Simulation summary

Within r2SCAN+SOC, the Ti2MoPd(110) surface [Fm-3m] (slab thickness = 11.0 Å) is found to have a WF of 4.45 eV.

the Au2SiTe4(101) surface [I-42m] (slab thickness = 5.2 Å) was studied in DFT (r2SCAN), where its WF equals 5.39 eV.

A (111) film of YbIn3 (about 8 Å thick, with Ga for the outermost In) was studied in DFT (r2SCAN), where its WF equals 3.42 eV.

the Zr6C5O(010) surface [C2/m] (slab thickness = 9.9 Å) was studied in DFT-PBEsol, where its WF equals 3.61 eV.

The (010) surface of Sc5As4Se [Immm] (8.1 Å film) was studied in rev-vdW-DF2, where its WF equals 4.01 eV.

Within DFT (r2SCAN), the (10-10) surface of TiPd2In [P63/mmc] (11.4 Å film) is found to have a WF of 4.47 eV.

the WAs2(010) surface [Cmc2_1] (slab thickness = 17.6 Å) was studied in MS-B86bl, where its WF equals 4.74 eV.

Within r2SCAN+rVV10, the Co3Ni(11-20) surface [R-3m] (slab thickness = 7.3 Å) is found to have a WF of 4.48 eV.